Simulation summary

Compound  Symmetry  System  Theory  Result
CrSbF6  R-3  -  PBEsol+DMFT  highest long-lived on-site d-electron moment in the paramagnetic (PM) phase 2.953 Bohr magnetons; largest instantaneous d-shell magnetic moment 3.037 Bohr magnetons
CrRu2Ir6  C2/m  -  PBEsol+DMFT  highest long-lived on-site d-electron moment in the paramagnetic (PM) phase 0.394 Bohr magnetons; largest instantaneous d-shell magnetic moment 2.086 Bohr magnetons; quasi-particle mass in units of the bare band mass 1.122
Ti2Cr2CN3  Cmm2  -  PBEsol+DMFT  highest long-lived on-site d-electron moment in the paramagnetic (PM) phase 2.479 Bohr magnetons; largest instantaneous d-shell magnetic moment 2.856 Bohr magnetons
Cr3Ge  Fm-3m  under biaxial strain of +0.5% in the (111) plane  PBEsol+DMFT  highest long-lived on-site d-electron moment in the paramagnetic (PM) phase 0.643 Bohr magnetons; largest instantaneous d-shell magnetic moment 2.116 Bohr magnetons; quasi-particle mass in units of the bare band mass 1.627
SrCuTeO6  P-31c  under biaxial strain of +2.4% in the (0001) plane  PBEsol+DMFT  highest long-lived on-site d-electron moment in the paramagnetic (PM) phase 0.250 Bohr magnetons; largest instantaneous d-shell magnetic moment 0.973 Bohr magnetons; quasi-particle mass in units of the bare band mass 1.258
MnIr4CuAl2  P4/mmm  on the lattice of MnIr4CuGa2  PBEsol+DMFT  highest long-lived on-site d-electron moment in the paramagnetic (PM) phase 3.602 Bohr magnetons; largest instantaneous d-shell magnetic moment 3.769 Bohr magnetons
BaCuSO  Pmmm  uniaxial strain ε = -1.5% along [001]  PBEsol+DMFT  highest long-lived on-site d-electron moment in the paramagnetic (PM) phase 0.000 Bohr magnetons; largest instantaneous d-shell magnetic moment 0.372 Bohr magnetons; quasi-particle mass in units of the bare band mass 1.002
CoNiInSb  Pmma  (100) in-plane biaxial strain of +3%, no out-of-plane cell relaxation  PBEsol+DMFT  highest long-lived on-site d-electron moment in the paramagnetic (PM) phase 0.605 Bohr magnetons; largest instantaneous d-shell magnetic moment 1.487 Bohr magnetons; quasi-particle mass in units of the bare band mass 2.010
Fe4PtPd  F-43m  -  PBEsol+DMFT  highest long-lived on-site d-electron moment in the paramagnetic (PM) phase 2.002 Bohr magnetons; largest instantaneous d-shell magnetic moment 2.456 Bohr magnetons
cubic perovskite BaRuO3  Pm-3m  -  PBEsol+DMFT  highest long-lived on-site d-electron moment in the paramagnetic (PM) phase 1.091 Bohr magnetons; largest instantaneous d-shell magnetic moment 1.795 Bohr magnetons; quasi-particle mass in units of the bare band mass 2.280
Ti2MnIr2PdAl2  P-4m2  +0.8% biaxial strain in the (001) plane  PBEsol+DMFT  highest long-lived on-site d-electron moment in the paramagnetic (PM) phase 0.254 Bohr magnetons; largest instantaneous d-shell magnetic moment 1.867 Bohr magnetons; quasi-particle mass in units of the bare band mass 1.156
Fe5B2  C2/c  -  PBEsol+DMFT  highest long-lived on-site d-electron moment in the paramagnetic (PM) phase 1.180 Bohr magnetons; largest instantaneous d-shell magnetic moment 2.087 Bohr magnetons; quasi-particle mass in units of the bare band mass 2.258